Calculated properties

| Formula | Functional | Remark | Work of separation [J/m²] |
|---|---|---|---|
| Ga(001) [Cmce]/Ge<sub>2</sub>Sb<sub>2</sub>Te<sub>5</sub>(0001) [P-3m1] interface | r2SCAN+rVV10 | this method failed a lab check: work of separation | 0.63 |
| Rh<sub>2</sub>P(111) [Fm-3m]/La<sub>2</sub>O<sub>3</sub>(0001) [P-3m1] interface | r2SCAN+rVV10 | this method failed a lab check: work of separation | 1.45 |